Calculated properties

Within r2SCANh, calcite-type InBO3 (remark: without LO-TO splitting) is found to have a top zone-centre optical mode of 1256 1/cm.
SnS2 (P42/nmc) was studied in PBEsol, with the gap widened to HSE06's, where its high-frequency dielectric constant with the band gap corrected to the HSE06 value equals 5.6 and its total (electronic + ionic) dielectric constant with the gap shifted to that of HSE06 equals 10.0.
In experiments on Ga2O3 (C2/m), the static permittivity is 10.2 (approximate value). κ-Ga2O3 (Pna21) was studied in r²SCAN, where its static dielectric constant κ equals 17.
BaNd2O4 (Pnma) was studied in r²SCAN, where its static dielectric constant κ equals 23.